Computed values

amorphous SiO2 film on a monolayer of MoS2, Mo atom (bonded to 5 S at 2.36 to 2.37 Å; 2.4 Å from the defect's centre; 2.9 Å into the monolayer MoS2 from the other interface) at an S vacancy (charge +1; spin moment 1 μB; 1.5 Å into the monolayer MoS2 from the interface) in a stack by HSE06 ΔSCF on HSE06+D3(BJ) geometries (remark: atoms' shifts narrowly missed their lab check; one small model of the interface; the mean of any spin-split line; includes a wider rearrangement of the stack; atoms move off their sites; includes a move of the unpaired electrons, which photoemission may not show) -> ΔBE Mo 3d vs. the mean reference line in pristine monolayer MoS2 0.33 eV
amorphous HfO2 film on a monolayer of MoS2, Mo atom (bonded to 5 S at 2.38 to 2.40 Å and 1 Cl at 2.47 Å; bonded to the added Cl; 3.1 Å into the monolayer MoS2 from the interface) at Cl on S's site with added H (charge +1; spin moment 1 μB; 0.6 Å into the monolayer MoS2 from the interface) in a stack by HSE06 ΔSCF on HSE06+D3(BJ) geometries (remark: atoms' shifts narrowly missed their lab check; one small model of the interface; the mean of any spin-split line) -> ΔBE Mo 3d vs. the mean reference line in pristine monolayer MoS2 0.08 eV
molybdenite (MoS2) (space group P63/mmc), Re–F complex (Re(Mo)–F(S)), 2H polytype, at the measured lattice, charge 0, atom: Mo with 1 F at 2.14 Å and 5 S at 2.39 to 2.41 Å, 2.1 Å from the defect by r2SCAN ΔSCF (remark: such values missed their lab check, which had only other elements) -> E_B(Mo 3d) − E_B(Mo 3d, perfect crystal) 0.21 eV, Mo 3d BE shift due to initial-state effects, relative to the perfect lattice 0.28 eV, screening contribution to the Mo 3d binding-energy shift with respect to the pristine crystal -0.07 eV